Q: What does r2SCAN+rVV10 give for interstitial H in B2AsP (space group Pca21)?
A: The relaxation volume of one H interstitial is 7.8 Å3 and the change in total magnetization of the cell upon insertion of one H atom is 0.99 μB.

Task: estimate the r2SCAN+rVV10 result for the point defect Hᵢ in TiSi2-type TiGe₂.
Answer: relaxation volume of one H interstitial 3.5 Å3 and change in total magnetization of the cell upon insertion of one H atom 0.00 μB

Q: What does r2SCAN give for the point defect Hᵢ in Nb₅Ni₆Sn₆ (space group Cm, no. 8)?
A: The relaxation volume of one H interstitial is 2.5 Å3 and the change in total magnetization of the cell upon insertion of one H atom is 0.00 μB.

Task: estimate the r2SCAN result for the point defect Hᵢ in GaAl₂P₃ (space group Cc, no. 9).
Answer: relaxation volume of one H interstitial 7.8 Å3 and change in total magnetization of the cell upon insertion of one H atom 0.00 μB

Q: What does r2SCAN+rVV10 give for the point defect Hᵢ in AgGaTe₂ (space group I-42d, no. 122) (remark: in a cell of 8 atoms)?
A: The relaxation volume of one H interstitial is -3.0 Å3.

Task: estimate the r2SCAN result for the point defect Hᵢ in MgGa₂SnN₄ (space group I-4, no. 82).
Answer: relaxation volume of one H interstitial 8.7 Å3 and change in total magnetization of the cell upon insertion of one H atom 0.00 μB

Task: estimate the r2SCAN result for interstitial H in Lu27In7ZrN35 (space group R3).
Answer: relaxation volume of one H interstitial 3.7 Å3

Task: estimate the r2SCAN result for the point defect Hᵢ in BaAlTaO₅ (space group Cmce, no. 64).
Answer: relaxation volume of one H interstitial 4.7 Å3 and change in total magnetization of the cell upon insertion of one H atom 0.00 μB